First-principles data

1. Cu2Ir (space group C2/m): GGA-PBEsol (remark: without LO-TO splitting) highest zone-center phonon 252 cm⁻¹
2. SnMgPb3Te5 (space group R3m): r²SCAN formation energy -0.54 eV per atom
3. Ti3Ta3Ge2Si (space group P-62m): PET-OMat-S (machine-learned potential) (remark: without LO-TO splitting) highest zone-center phonon 475 cm⁻¹
4. Ga2Ni2LaMg (space group P-3m1): HSE (remark: doubtful: it includes the strain energy of another functional's geometry) formation energy -0.51 eV per atom
5. IrO2 (space group P4_2/mnm): GGA-PBEsol phonon-limited resistivity at 300 K 7.9 μΩ cm; vs expt.: resistivity 49 μΩ cm (rutile, 300 K)
6. Hf2N2O (space group C2/m): HSE calculated smallest direct gap 3.281 eV
7. Co2NiSi3 (space group P4/mmm), in the unit cell of RuCo2Si3: r²SCAN density of states within about 0.2 eV of the Fermi level 0.635 states/eV per atom
8. Mg5ZnS3Se3 (space group R3): HSE calculated band gap 3.58 eV
9. InCl (space group Cmcm), biaxially strained by -0.75% in the (001) plane: r²SCAN energy relative to the unstrained cell 0.175 meV/atom, mean in-plane stress, positive in tension -0.129 GPa
10. Sn4SrSe5 (space group Immm): PET-OMAD-S (machine-learned potential) shear modulus (Hill average) 22.15 GPa, Young's modulus (Hill average) 57.26 GPa, Poisson's ratio (Hill average) 0.293, longitudinal speed of sound in a polycrystal 3.595 km/s, transverse speed of sound in a polycrystal 1.946 km/s, elastic Debye temperature 215.0 K
11. Mn2Sr2OSe2F2 (space group I4/mmm), external pressure of 12 GPa: r²SCAN magnetic moment 1.11 μB per atom
12. ordered GaAs0.4Sb0.6 (space group Imm2), in the unit cell of In5As2Sb3: r²SCAN mean distance to the nearest neighbour 2.702 Å, mean distance from the Ga site to its 4 nearest neighbours 2.763 Å
13. Al2TeSe (space group P-6m2): DD-RSH-CAM calculated smallest direct gap 2.376 eV
14. FrBr2 (space group C2/m): r²SCAN (remark: without LO-TO splitting) highest zone-center phonon 215 cm⁻¹
15. h-Al2Ti, biaxially strained by -3% in the (100) plane: HSE03 lowest optical phonon at the zone centre (negative if imaginary) 220.9 cm⁻¹
16. PtSrGe2Si (space group I4mm): SevenNet-0 (machine-learned potential) shear modulus (Hill average) 17.01 GPa, Young's modulus (Hill average) 47.96 GPa, elastic constant C11 101.0 GPa, elastic constant C12 76.35 GPa, elastic constant C13 80.88 GPa, elastic constant C33 121.8 GPa